DFT results

Compound	Functional	Remark	ΔrE for separately adsorbed species [eV]
reaction SiBrI* → SiI* + Br* on Si-terminated ZrSi2(021) (axes c < a < b)	RPBE//rev-vdW-DF2	not checked against measurements	-0.94
CH3NH* decomposition to CH3* and NH* over the Si-terminated (210) facet of HfSi (lattice parameters ordered b < c < a)	r2SCAN+rVV10//rev-vdW-DF2	not checked against measurements	-0.88